Calculated properties

Zr4Nb2C3As3 (space group C2/c)
functional: r²SCAN
ωp: 3.06 eV
rms electron group velocity at EF: 4.37 ×10⁵ m/s
product of electrical resistivity ρ and carrier mean free path λ: 23.5 ×10⁻¹⁶ Ω m²
min. plasma freq.: 2.36 eV
highest plasma frequency ωp in any direction: 3.36 eV
product of resistivity and electron mean free path along the most favourable axis: 19.2 ×10⁻¹⁶ Ω m²

La3Ni2Zn (space group P2_1/c)
functional: r²SCAN
ωp: 1.89 eV
rms electron group velocity at EF: 2.08 ×10⁵ m/s
product of electrical resistivity ρ and carrier mean free path λ: 30.5 ×10⁻¹⁶ Ω m²
min. plasma freq.: 1.73 eV
highest plasma frequency ωp in any direction: 2.04 eV
product of resistivity and electron mean free path along the most favourable axis: 26.6 ×10⁻¹⁶ Ω m²

HfRhZn2 (space group Pmmn)
functional: r²SCAN
ωp: 4.21 eV
rms electron group velocity at EF: 5.52 ×10⁵ m/s
product of electrical resistivity ρ and carrier mean free path λ: 16.1 ×10⁻¹⁶ Ω m²
min. plasma freq.: 3.71 eV
highest plasma frequency ωp in any direction: 4.50 eV
product of resistivity and electron mean free path along the most favourable axis: 15.7 ×10⁻¹⁶ Ω m²

MgHf2ZrN4 (space group Imma)
functional: r²SCAN
ωp: 5.54 eV
rms electron group velocity at EF: 7.85 ×10⁵ m/s
product of electrical resistivity ρ and carrier mean free path λ: 13.4 ×10⁻¹⁶ Ω m²
min. plasma freq.: 5.39 eV
highest plasma frequency ωp in any direction: 5.64 eV
product of resistivity and electron mean free path along the most favourable axis: 13.0 ×10⁻¹⁶ Ω m²